First-principles data

crystal, space group, case, method, remark, result
otherwise H-covered 4H-SiC(000-1), -, "reaction PH3(g) → PH2* + H* (dissociative adsorption) at two neighbouring top atoms (bare C and bare C), 0.98 nm² cell", r²SCAN+rVV10, -, P-C bond length of the newly formed bond in the product 1.85 Å; H-C bond length of the newly formed bond in the product 1.10 Å
Ni-site Ru at the Σ11 symmetric tilt grain boundary with (113) boundary plane and [1-10] tilt axis in fluorite NiSi2, -, "substitutional at the most open Ni site, one solute per 0.72 nm²", r²SCAN, not checked against measurements, "segregation energy E_seg (zero: solute substituting in bulk NiSi2, negative: bound) -0.10 eV"
galena (lead monosulfide), -, Ga_{Pb} center, DD-RSH-CAM, this method missed its lab check, most positive stable charge state 1 e; lowest stable defect charge state 0.00 e
non-crystalline In–Ga–Zn oxide with [In]:[Ga]:[Zn] = 2:1:2, -, "In atom (neighbours O at 2.17, 2.18, 2.18, 2.22, 2.22 and 2.43 Å; nearest metal In at 3.09 Å; 3.34 Å from the defect) at interstitial H (charge +1; as a hydroxyl; nearest metals Ga at 2.4 Å, Zn at 2.4 Å, Ga at 2.9 Å, Zn at 3.0 Å and In at 3.3 Å)", HSE06 ΔSCF on r²SCAN geometries, "not checked against measurements; a learned potential made the glass; without the cell's charged background, about 0.2 eV higher per unit of positive charge", In 3d core-level shift (CLS) from the mean In binding energy in the pristine film 0.46 eV
oxygen vacancy near the a-SiO2/β-Ga2O3(-201) interface, -, "6.1 Å into the β-Ga2O3 from interface 2, at a site bonded to 4 Ga, Fermi level at the VBM of β-Ga2O3, against O2 molecules", HSE06, one site in one model; not checked against measurements, E^f (q = +1) 1.79 eV; E^f (q = 0) 4.38 eV
solid Ru(C17H29)(CO)2H (C17H29 has SMILES CC(C)c1c[c-](C(C)C)c(C(C)C)c1C(C)C), -, "molecular solid with C2/c symmetry, 4-formula-unit primitive cell, idealized ordered version of a disordered crystal", rev-vdW-DF2, "this method missed its lab check on differences between like compounds; probably too high, as the crystal has no thermal expansion or disorder", "ΔS_sub(298 K, 1 bar) 238 J/(mol K)"
aqueous-phase [RuO(C2O4)(H2O)3], -, "octahedral, triplet, ligand bound by 2 carboxyl O; ligand, in any protonation state: oxalate", B3LYP-D4/C-PCM with no outer waters, -, Ru–O_carboxyl bond distance 2.020 Å; Ru–O_oxo distance 1.745 Å; shortest Ru–O(water) distance 2.117 Å; Ru–H2O bond length (max) 2.224 Å
Bi solute at the Σ9 (111)/(-1-15)[1-10] asymmetric tilt GB in fcc Cu, -, 1.00 nm² per solute atom, PBEsol, the same calculation in r2SCAN missed its lab check, "lowest segregation energy, referenced to a substitutional site in bulk Cu (negative values favour segregation) -1.02 eV"
reaction Ru(EtCp)(dmpd)* + H* → Ru(dmpd)* + EtCpH* on Ru(10-11), -, "EtCpH: 1-ethylcyclopentadiene, dmpd: 2,4-dimethylpentadienyl", optB88-vdW//rev-vdW-DF2, "the same calculation in rev-vdW-DF2 missed its lab check; the path may rise further; only an estimate, as no saddle converged", ΔE‡ from the separately adsorbed reactants 1.38 eV
"silicon (amorphous, hydrogenated, 10 at.% H, cell formula H12Si108)", -, "reaction Si-H + H2S → Si-SH + H2 of one molecule with one Si-H bond, at one typical 1.49 Å bond, attacked Si bonded to 2 H and 2 Si, leaving H bonded to 1 Si", r²SCAN+rVV10, not checked against measurements; a learned potential made the glass; some cells of the glass have a lower form, energy of the pre-reaction complex relative to the gas-phase molecule and the bare glass 0.20 eV
Mn at an Al site of the [1-10] Σ9 (221) symmetric tilt grain boundary in NiAl with the CsCl structure, -, 0.74 nm² per solute atom, r²SCAN, not checked against measurements; the cut leaves faces that lie above the crystal's plain ones, "Rice-Wang strengthening energy per solute atom (positive = strengthening, negative = embrittling), solute in its most stable site on either fracture surface -0.12 eV; segregation-induced change in ideal work of fracture per unit area, solute at its most stable site on either fracture surface -0.03 J/m²; surface binding energy of the solute with respect to a substitutional site in bulk NiAl, most stable site on either fracture surface, negative for binding -0.29 eV"
RhO(CH2CHCHCH2)(ads) → Rh(CH2CHCHCH2)(ads) + O(ads) on the Rh(100) surface, -, -, r²SCAN+rVV10//rev-vdW-DF2, this method puts whole depositions too far uphill, "surface reaction energy ΔE, each adsorbate in its own cell -0.01 eV"
rutile-phase GeO2 (space group P42/mnm) with 2.08% of the Ge atoms replaced by Mo (7.5×10²⁰ cm⁻³), -, "neutral dopants in a periodic supercell, undoped r2SCAN lattice parameters, without SOC", r²SCAN, not checked against measurements; other states lie between the host-like edges, "calculated energy gap change due to doping, between the band edges of host character 0.106 eV"
tetragonal germanium(IV) oxide, -, "Co_{Ge} center, total magnetic moment 2 μB for q = -1 and 3 μB for q = -2, metastable configuration at q = -1", HSE06, "a lower electronic state was found; such barriers missed their lab check, and real ones can be far lower", "classical electron trapping barrier from configuration-coordinate potential energy curves, defect charge -1 before capture 0.00 eV; Marcus barrier for electron capture in charge state -1 0.00 eV; hole capture barrier from Marcus theory (initial charge state -2) 0.59 eV"
orthorhombic disilicon dinitride oxide, Cmc2_1, "Ni_{Si} center, charge +1, spin 5/2, about C1 symmetry, nucleus: Si with 1 O at 1.61 Å and 3 N at 1.71 to 1.75 Å, 3.04 Å from the atom with the most spin, mean of 2 alike", r²SCAN on HSE06 geometries, the isotropic part lacks core polarization, isotropic hyperfine interaction with the ²⁹Si nucleus 4.45 MHz; anisotropic ²⁹Si hyperfine constant b (A∥ = a + 2b) -0.28 MHz
AlH3 on Pt(111), -, -, r²SCAN+rVV10//rev-vdW-DF2, the same calculation in rev-vdW-DF2 missed its lab check on binding energies, harmonic Gibbs free energy of adsorption at 10 Pa and 200 °C -2.99 eV; harmonic Gibbs free energy of adsorption at 10 Pa and 300 °C -2.75 eV; harmonic Gibbs free energy of adsorption at 10 Pa and 400 °C -2.51 eV